Simulation summary

With PBE, we obtain for Ca2CrVO6 (P21/c) a mean atomic volume of 10.8 Å³ per atom.

Calculations on CuAsO4 (C2/c) with r²SCAN yield a mean atomic volume of 13.5 Å³ per atom.

With r²SCAN, we obtain for Rb2Si4O9 (R-3m) a mean atomic volume of 13.2 Å³ per atom.

With r²SCAN+rVV10, we obtain for CaSeO4·2H2O (C2/c) a mean atomic volume of 10.7 Å³ per atom.

Calculations on UTc2 (Cmcm) with r²SCAN yield a mean atomic volume of 17.8 Å³ per atom.

With r²SCAN, we obtain for ZrBe2 (Imma) a mean atomic volume of 13.7 Å³ per atom.

Calculations on WSCl (F-43m) with rev-vdW-DF2 yield a mean atomic volume of 19.0 Å³ per atom.

Calculations on KMg4Ge2Sb (P4/mmm) with r²SCAN yield a mean atomic volume of 24.9 Å³ per atom.